Simulation summary

compound; system; functional; remark; result
amorphous indium-gallium oxide (1:2 In:Ga); "O atom (bonded to 1 In and 2 Ga; 3.51 Å from the defect) at interstitial H (charge -1; as a hydroxyl; nearest metals Ga at 2.4 Å, Ga at 2.5 Å, Ga at 2.7 Å, Ga at 2.8 Å and In at 3.2 Å)"; r²SCAN; "not checked against measurements; a learned potential made the glass; it may ionize in a larger cell; metals trap two of the electrons, and in HSE06 such forms are almost never as stable as charge +1; without the cell's charged background, about 0.2 eV higher per unit of positive charge; with the core hole its sign may differ"; "ΔEB(O 1s, initial state) with respect to the pristine-film O average -0.13 eV; initial-state contribution to the O 1s binding energy shift, referenced to the same atom with no defect present -0.01 eV"
amorphous gallium-zinc oxide (1:2 Ga:Zn); "O atom (bonded to 1 Ga and 3 Zn; 3.25 Å from the defect) at an O vacancy holding one H (charge -1; as H on metal; the missing O was bonded to 4 Zn; nearest metals Zn at 1.7 Å, Zn at 2.0 Å, Zn at 2.3 Å, Zn at 2.7 Å and Zn at 3.3 Å)"; r²SCAN; "not checked against measurements; a learned potential made the glass; it may ionize in a larger cell; metals trap two of the electrons, and in HSE06 such forms are almost never as stable as charge +1; includes a lasting rearrangement of the glass; without the cell's charged background, about 0.2 eV higher per unit of positive charge; with the core hole its sign may differ"; "ΔEB(O 1s, initial state) with respect to the pristine-film O average 0.14 eV; initial-state contribution to the O 1s binding energy shift, referenced to the same atom with no defect present -0.05 eV"
amorphous indium-gallium oxide (1:5 In:Ga); "O atom (bonded to 2 In and 1 Ga; to 2 In and 2 Ga without the defect; 2.38 Å from the defect) at an O vacancy holding one H (charge +1; as H on metal; the missing O was bonded to 3 Ga; nearest metals Ga at 2.0 Å, Ga at 2.1 Å, Ga at 2.2 Å, In at 3.5 Å and In at 3.7 Å)"; r²SCAN; "not checked against measurements; a learned potential made the glass; without the cell's charged background, about 0.2 eV higher per unit of positive charge; with the core hole its sign may differ"; "ΔEB(O 1s, initial state) with respect to the pristine-film O average -0.17 eV; initial-state contribution to the O 1s binding energy shift, referenced to the same atom with no defect present -0.08 eV"
amorphous Ga-Zn oxide (Ga:Zn = 2:1); "O atom (bonded to 2 Ga and 1 Zn; 2.94 Å from the defect) at interstitial H (charge -1; as a hydroxyl; nearest metals Ga at 2.5 Å, Zn at 2.5 Å, Zn at 2.5 Å, Zn at 2.6 Å and Ga at 2.7 Å)"; r²SCAN; "not checked against measurements; a learned potential made the glass; metals trap two of the electrons; includes a lasting rearrangement of the glass; without the cell's charged background, about 0.2 eV higher per unit of positive charge; with the core hole its sign may differ"; "ΔEB(O 1s, initial state) with respect to the pristine-film O average 0.25 eV; initial-state contribution to the O 1s binding energy shift, referenced to the same atom with no defect present 0.00 eV"
amorphous In-Ga-Zn oxide (In:Ga:Zn = 3:2:1); "O atom (bonded to 1 In and 2 Ga; 2.85 Å from the defect) at an O vacancy holding one H (charge -1; as H on metal; the missing O was bonded to 1 In and 2 Ga; nearest metals Ga at 1.8 Å, In at 2.4 Å, Ga at 2.8 Å, In at 3.4 Å and Ga at 3.5 Å)"; r²SCAN; "not checked against measurements; a learned potential made the glass; it may ionize in a larger cell; metals trap two of the electrons, and in HSE06 such forms are almost never as stable as charge +1; without the cell's charged background, about 0.2 eV higher per unit of positive charge; with the core hole its sign may differ"; "ΔEB(O 1s, initial state) with respect to the pristine-film O average 0.12 eV; initial-state contribution to the O 1s binding energy shift, referenced to the same atom with no defect present -0.14 eV"
amorphous phase of In-Ga-Zn-O with 3:1:1 cation stoichiometry; O atom (neighbours Ga at 1.93 Å (which has 5 O), Zn at 2.08 Å (5 O), In at 2.18 Å (6 O), In at 2.34 Å (6 O)), defect-free, quenched sample 7; r²SCAN; "not checked against measurements; a learned potential made the glass"; ΔEB(O 1s, initial state) with respect to the pristine-film O average -0.54 eV
amorphous In-Zn oxide (In:Zn = 1:2); "O atom (bonded to 1 In and 3 Zn; 2.95 Å from the defect) at an O vacancy (charge +2; the missing O was bonded to 1 In and 3 Zn; nearest metals Zn at 1.8 Å, In at 2.5 Å, Zn at 2.5 Å, Zn at 2.6 Å and In at 3.3 Å)"; r²SCAN; "not checked against measurements; a learned potential made the glass; includes a lasting rearrangement of the glass; without the cell's charged background, about 0.2 eV higher per unit of positive charge; with the core hole its sign may differ"; "ΔEB(O 1s, initial state) with respect to the pristine-film O average 0.36 eV; initial-state contribution to the O 1s binding energy shift, referenced to the same atom with no defect present 0.39 eV"
amorphous InGaZnO4; "O atom (bonded to 2 In and 1 Ga; 3.55 Å from the defect) at interstitial H (charge +1; as a hydroxyl; nearest metals Ga at 2.3 Å, In at 2.5 Å, Zn at 2.5 Å, In at 2.8 Å and In at 3.4 Å)"; r²SCAN; "not checked against measurements; a learned potential made the glass; includes a lasting rearrangement of the glass; without the cell's charged background, about 0.2 eV higher per unit of positive charge; with the core hole its sign may differ"; "ΔEB(O 1s, initial state) with respect to the pristine-film O average -0.12 eV; initial-state contribution to the O 1s binding energy shift, referenced to the same atom with no defect present -0.29 eV"
amorphous indium-zinc oxide (1:1 In:Zn); "O atom (bonded to 2 In and 2 Zn; 3.30 Å from the defect) at an O vacancy (charge +2; the missing O was bonded to 4 In; nearest metals In at 2.6 Å, In at 2.7 Å, In at 2.7 Å, In at 2.8 Å and Zn at 3.4 Å)"; r²SCAN; "not checked against measurements; a learned potential made the glass; includes a lasting rearrangement of the glass; without the cell's charged background, about 0.2 eV higher per unit of positive charge; with the core hole its sign may differ"; "ΔEB(O 1s, initial state) with respect to the pristine-film O average 0.29 eV; initial-state contribution to the O 1s binding energy shift, referenced to the same atom with no defect present 0.00 eV"
amorphous indium-zinc oxide (2:1 In:Zn); "O atom (bonded to 2 In and 2 Zn; 3.06 Å from the defect) at an O vacancy holding one H (charge -1; as H on metal; the missing O was bonded to 2 In and 1 Zn; nearest metals In at 1.4 Å, In at 2.0 Å, Zn at 3.1 Å, Zn at 3.2 Å and In at 3.7 Å)"; r²SCAN; "not checked against measurements; a learned potential made the glass; metals trap two of the electrons, and in HSE06 such forms are almost never as stable as charge +1; includes a lasting rearrangement of the glass; without the cell's charged background, about 0.2 eV higher per unit of positive charge; with the core hole its sign may differ"; "ΔEB(O 1s, initial state) with respect to the pristine-film O average -0.33 eV; initial-state contribution to the O 1s binding energy shift, referenced to the same atom with no defect present -0.18 eV"
non-crystalline Ga₂O₃; "O atom (bonded to 3 Ga; 2.68 Å from the defect) at an O vacancy (charge 0; the missing O was bonded to 3 Ga; nearest metals Ga at 1.4 Å, Ga at 1.6 Å, Ga at 2.3 Å, Ga at 3.1 Å and Ga at 3.6 Å)"; r²SCAN; "not checked against measurements; a learned potential made the glass; with the core hole its sign may differ"; "ΔEB(O 1s, initial state) with respect to the pristine-film O average 0.23 eV; initial-state contribution to the O 1s binding energy shift, referenced to the same atom with no defect present 0.06 eV"
amorphous indium-gallium oxide (1:1 In:Ga); "O atom (bonded to 1 In and 2 Ga; 3.32 Å from the defect) at an O vacancy (charge +2; the missing O was bonded to 2 In and 1 Ga; nearest metals In at 2.3 Å, In at 2.4 Å, Ga at 3.3 Å, In at 3.4 Å and In at 3.6 Å)"; r²SCAN; "not checked against measurements; a learned potential made the glass; without the cell's charged background, about 0.2 eV higher per unit of positive charge; with the core hole its sign may differ"; "ΔEB(O 1s, initial state) with respect to the pristine-film O average 0.60 eV; initial-state contribution to the O 1s binding energy shift, referenced to the same atom with no defect present 0.24 eV"